- VPd5Cu2 (space group I4/mmm): DFT-r2SCAN abs(CQ) for Cu 1.70 MHz, Cu NQR frequency ν_NQR (highest line) 0.866 MHz
- La2Cu4AuSn3 (space group P-4m2): DFT-r2SCAN abs(CQ) for Au 262 MHz, Au NQR frequency ν_NQR (highest line) 131 MHz
- LiIrF6 (space group R-3): DFT-r2SCAN abs(CQ) for Ir 895 MHz, Ir NQR frequency ν_NQR (highest line) 448 MHz
- KHgPS4 (space group P21/m): r²SCAN+rVV10 abs(CQ) for Hg 268 MHz, Hg NQR frequency ν_NQR (highest line) 144 MHz